Simulation summary

NbWS3Te in P3m1 by r2SCAN+D3(BJ) -> bulk modulus 56 GPa
KHClI in Pm, monoclinic, under an applied pressure of 4 GPa by r2SCAN -> static permittivity 9.9
Ta5Ru in C2/m, monoclinic by r2SCAN+rVV10 -> density of states within about 0.2 eV of the Fermi level 0.661 states/eV per atom
CaLiSn in I4/mmm, tetragonal, in the CaLiBi lattice by r2SCAN -> mean distance to the nearest neighbour 3.055 Å, mean distance from the Sn site to its 9 nearest neighbours 3.173 Å